With PBEsol at r²SCAN's lattice, we obtain for Be on Al's site next to Te on As's site in zinc-blende AlAs (space group F-43m) (charge 0, C3v symmetry) a mean bond length d_Be–As from the defect Be to its 3 nearest As atoms (64-atom host supercell, 1×1×1 k-mesh) of 2.260 Å. Calculations on a Br atom (in a molecule with no bond to the surface; bonded to Ti; one of 4 alike) of intact adsorbed TiBr4 on amorphous SiO2 surface with OH at an areal density of 4.1 nm⁻² (0.69 nm⁻² coverage) with HSE06 ΔSCF on r²SCAN+rVV10 geometries (remark: its lab check passed, but had no case like this; one small patch, and a learned potential made the glass; the surface is metastable, as it has a lower form) yield a Br 3d5/2 BE (vs. E_vac of the adsorbate-free surface, one-point calibration to experiment) of 75.33 eV.